{"formula": "4H-carborundum", "sg": "P63mc, no. 186", "case": "oxygen-on-carbon substitution, C_h site, net magnetic moment 0 μB when the charge is +2 and 1 μB when it is +1", "xc": "r2SCAN + one-dimensional multiphonon theory with HSE06 coupling", "remark": "other routes probably dominate; such values missed their lab check badly, and real capture can be far faster", "hole capture cross-section σp at room temperature via direct multiphonon emission, defect charge q = +1 before capture [cm²]": 2.8e-22}
{"formula": "amorphous phase of InGaZnO4 (270 K/ps quench)", "case": "Ga atom (bonded to 5 O at 1.90 to 2.10 Å), pristine structure from quench run 6", "xc": "r2SCAN meta-GGA", "remark": "such values missed their lab check; a learned potential made the glass", "gallium-71 quadrupolar coupling C_Q [MHz]": -15.4, "η (EFG)": 0.62}